First-principles data

According to r2SCAN meta-GGA, Ag$_{5}$F [Cm, no. 8] has a Bader partial charge averaged over Ag sites of 0.15 e and a Bader partial charge averaged over F sites of -0.75 e. At the r2SCAN meta-GGA level, GaNi$_{6}$Mo [P4/mmm, no. 123] shows a partial DOS of Mo 4d states at E$_{F}$ per eV and Mo atom of 1.96, a partial DOS of Ni 3d states at E$_{F}$ per eV and Ni atom of 0.63, a partial DOS of Ga 4s states at E$_{F}$ per eV and Ga atom of 0.013 and a partial DOS of Ga 4p states at E$_{F}$ per eV and Ga atom of 0.41. According to r2SCAN meta-GGA, Ti2Mo4Ga3C3 [C2/c] has a Bader partial charge averaged over Ti sites of 1.50 e, a Bader partial charge averaged over Mo sites of 0.83 e, a Bader partial charge averaged over Ga sites of -0.48 e and a Bader partial charge averaged over C sites of -1.63 e. According to r2SCAN meta-GGA, Pd$_{2}$IrHf [P4/mmm, no. 123] (remark: metallic, and in good metals electrons carry most of the heat) has a B/G of 2.13, a longitudinal elastic wave velocity (v$_{l}$) of 4.87 km/s, a sound velocity v$_{T}$ (shear mode) of 2.62 km/s, a Debye-averaged speed of sound of 2.92 km/s, a Debye temperature of 348 K and a minimum lattice contribution to the thermal conductivity of 0.90 W m-1 K-1. At the r2SCAN+rVV10 level, PdSrSb [P$\bar{6}$m2, no. 187] shows a ρλ figure of merit along the worst transport axis of 25.6 ×10⁻¹⁶ Ω m². At the r2SCAN meta-GGA level, In$_{6}$Ti$_{5}$Hf [Immm, no. 71] shows a mean Hf Bader volume of 18.4 Å3, a mean Ti Bader volume of 14.1 Å3 and a mean In Bader volume of 24.5 Å3. At the r2SCAN meta-GGA level, Cu$_{5}$Ni$_{6}$Ta [P2/m, no. 10] shows a partial DOS of Ta 5d states at E$_{F}$ per eV and Ta atom of 0.54, a partial DOS of Ni 3d states at E$_{F}$ per eV and Ni atom of 0.46 and a partial DOS of Cu 3d states at E$_{F}$ per eV and Cu atom of 0.14. According to HSE06 hybrid DFT, Mo$_{2}$O$_{11}$P$_{2}$ [Pnma, no. 62] has a calculated VBM–CBM gap of 3.08 eV. According to HSE06 hybrid DFT, C$_{7}$H$_{3}$Cl$_{2}$NO [P$\bar{1}$, no. 2] has a calculated direct gap E$_{g}$^dir of 4.16 eV and a calculated fundamental gap including spin–orbit effects of 4.03 eV. At the r2SCAN+U level, V$_{2}$FeO$_{5}$ [Cmcm, no. 63] shows an elastic stiffness C44 of 84.6 GPa, an elastic stiffness C55 of 89.3 GPa and an elastic stiffness C66 of 51.6 GPa. At the r2SCAN+U+rVV10 level, AgVBr4 [C2/c] shows a magnetisation μ$_{0M}$ of 0.15 T. According to r2SCAN meta-GGA, DyH2 [Fm-3m] has a ħω_p (intraband, unscreened) of 4.84 eV, a first (lowest) plasmon energy of 1.72 eV, an interband absorption edge of 2.16 eV, a transparency window width above the plasmon energy of 0.44 eV, a solar absorptance α$_{s}$ (opaque) of 48 % and a visible transmittance T$_{vis}$ at a film thickness of 10 nm of 76 %. According to r2SCAN meta-GGA, CaO$_{3}$ [Aea2, no. 41] has an electron effective mass of 1.50 m_e. At the r2SCAN+rVV10 level, UPbNa$_{2}$Te$_{4}$ [P2/m, no. 10] shows a formation energy relative to the convex hull of 9 meV atom⁻¹, an energy of cohesion of 3.63 eV per atom, a ρ of 6.36 g/cm³ and an energy of formation including the spin-orbit interaction of -0.931 eV per atom. At the r2SCAN meta-GGA level, PdNi$_{2}$Mg$_{2}$Sc$_{5}$ [P4/mbm, no. 127] shows a nearest-neighbour Sc–Ni distance of 2.55 Å, a nearest-neighbour Sc–Pd distance of 2.85 Å and a nearest-neighbour Mg–Ni distance of 3.00 Å. At the r2SCAN+rVV10 level, C$_{22}$H$_{24}$N$_{2}$O$_{6}$S [P1, no. 1] shows a formation energy per atom of -0.18 eV per atom. At the r2SCAN+U level, MnPdAsO6 [C2/c] shows an electron effective mass of 1.40 m_e. At the r2SCAN meta-GGA level, Zn$_{4}$Ni$_{3}$ [R$\bar{3}$m, no. 166] shows a mean Ni Bader volume of 12.6 Å3 and a mean Zn Bader volume of 12.8 Å3. At the r2SCAN+rVV10 level, InSn2Sb3 [I4/mmm] shows a per-atom electron population of the occupied In(5s) states of 1.3, an occupied In 5s band center relative to the Fermi level of -5.17 eV, a per-atom electron population of the occupied In(5p) states of 1.8, a per-atom electron population of the occupied Sn(5s) states of 1.6, an occupied Sn 5s band center relative to the Fermi level of -6.89 eV and a per-atom electron population of the occupied Sn(5p) states of 2.3. According to r2SCAN meta-GGA, BaPtAuIn [R3m] has an In quadrupolar coupling magnitude of 372 MHz and a position of the highest-frequency peak in the indium NQR spectrum of 62.0 MHz. At the r2SCAN meta-GGA level, Ga$_{3}$CuIr [C2/m, no. 12] shows a shear modulus G of 52.9 GPa, an elastic modulus (E) of 140 GPa, a Poisson's ratio of 0.32, a ρ of 10 g/cm³, an incompressibility K of 130 GPa and an A$_{U}$ of 0.36. At the r2SCAN meta-GGA level, Cu$_{2}$CaP$_{2}$ [I4/mmm, no. 139] shows a per-atom electron population of the occupied Cu(3d) states of 9.7, an occupied Cu 3d band center relative to the Fermi level of -4.14 eV, a per-atom electron population of the occupied P(3p) states of 4.3 and an occupied P 3p band center relative to the Fermi level of -4.92 eV. At the r2SCAN meta-GGA level, Sn$_{3}$InPt$_{2}$Ca$_{2}$ [Cm, no. 8] shows a calculated VBM–CBM gap of 0.00 eV. According to r2SCAN meta-GGA, hexagonal NdO$_{3}$H$_{3}$ has an in-plane (ab) hole effective mass of 2.4 m_e and an effective mass of holes in the c direction of 0.72 m_e.